Simulation summary

MgAl2O4 spinel (space group Fd-3m), interstitial As by DD-RSH-CAM (remark: the guest may have taken a host atom's site) => closest arsenic–aluminum distance, charge state -3 2.29 angstrom
zinc-blende AlSb, As_i defect by r²SCAN+rVV10 => closest arsenic–aluminum distance, charge state 0 2.39 angstrom, closest arsenic–aluminum distance, charge state -1 2.34 angstrom
α-AlF3 (space group R-3c), interstitial As by DD-RSH-CAM (remark: the guest may have taken a host atom's site; this charge state isn't settled) => closest arsenic–aluminum distance, charge state -2 2.28 angstrom